NaMnVO4 in Pnma was studied in derived from displacements and Berry phases for the dielectric response (r²SCAN+U), where its ω_min of the polar optical modes equals 61 cm⁻¹.